Within transition-state theory on HSE06-D3(BJ)//r²SCAN+rVV10, the etch step (*Si)2(*SiF)Si• + CH2F2(g) → (*Si)2(*SiF)SiF + CH2F(g) (the dangling bond taking F from CH2F2) on Si(100)(2×1) with two F atoms per dimer (one on each Si) (in-plane cell area of 1.18 nm²) (remark: this method missed its lab check on barriers; its electronic state is in doubt; semilocal DFT tends to lower or remove radicals' barriers) is found to have a decadic logarithm of the barrier-crossing frequency per vacant site in s⁻¹ from the gas at 1 Torr and 25 °C of -9.8, a decadic logarithm of the barrier-crossing frequency per vacant site in s⁻¹ from the gas at 1 Torr and 250 °C of -4.4, a decadic logarithm of the barrier-crossing frequency per vacant site in s⁻¹ from the gas at 1 Torr and 600 °C of -1.3, a log10 of the rate constant in s⁻¹ for reaction from the adsorbed state at 25 °C of -4.3, a log10 of the rate constant in s⁻¹ for reaction from the adsorbed state at 250 °C of 3.2 and a log10 of the rate constant in s⁻¹ for reaction from the adsorbed state at 600 °C of 7.2. Within transition-state theory on r²SCAN+rVV10, the etch step (*O)3SiH + H2O(g) → (*O)3Si(OH) + H2(g) (H2O replacing H) on α-cristobalite SiO2(101) with 4.9 Si-H per nm² (in-plane cell area of 1.63 nm²) (remark: this method missed its lab check on barriers) is found to have a decadic logarithm of the barrier-crossing frequency per vacant site in s⁻¹ from the gas at 1 Torr and 25 °C of -19.4, a decadic logarithm of the barrier-crossing frequency per vacant site in s⁻¹ from the gas at 1 Torr and 250 °C of -10.2, a decadic logarithm of the barrier-crossing frequency per vacant site in s⁻¹ from the gas at 1 Torr and 600 °C of -5.1, a log10 of the rate constant in s⁻¹ for reaction from the adsorbed state at 25 °C of -14.0 and a log10 of the rate constant in s⁻¹ for reaction from the adsorbed state at 250 °C of -3.3.